DFT results

compound  space group  functional  result
magnesium manganese titanium oxide MgMnTi2O6  R3  r²SCAN+U  square root of the per-axis mean-square displacement (MSD) of Mg at 0 K 0.050 angstrom; square root of the per-axis mean-square displacement (MSD) of Mn at 0 K 0.043 angstrom; square root of the per-axis mean-square displacement (MSD) of Ti at 0 K 0.038 angstrom; square root of the per-axis mean-square displacement (MSD) of O at 0 K 0.053 angstrom
zinc indium gallium oxide Zn3InGaO6  R3m  DFT (r2SCAN)  square root of the per-axis mean-square displacement (MSD) of Zn at 0 K 0.042 angstrom; square root of the per-axis mean-square displacement (MSD) of In at 0 K 0.033 angstrom; square root of the per-axis mean-square displacement (MSD) of Ga at 0 K 0.036 angstrom; square root of the per-axis mean-square displacement (MSD) of O at 0 K 0.053 angstrom
barium lutetium oxide Ba3Lu4O9  R3  DFT (r2SCAN)  square root of the per-axis mean-square displacement (MSD) of Ba at 0 K 0.042 angstrom; square root of the per-axis mean-square displacement (MSD) of Lu at 0 K 0.029 angstrom; square root of the per-axis mean-square displacement (MSD) of O at 0 K 0.062 angstrom
RbCr5Se8  C2/m  DFT (r2SCAN)  square root of the per-axis mean-square displacement (MSD) of Rb at 0 K 0.062 angstrom; square root of the per-axis mean-square displacement (MSD) of Cr at 0 K 0.043 angstrom; square root of the per-axis mean-square displacement (MSD) of Se at 0 K 0.041 angstrom